Calculated properties

At the DFT (LDA) level, HfNbNi (space group Ima2) (on the lattice of TaNbNi) shows a computed Eg of 0.00 eV.